Computed values

Zr₃TiN₂ (Imma), Ima2 order | WC (remark: doubtful: it includes the strain energy of another functional's geometry) | energy relative to the Amm2 order 6.727 meV/atom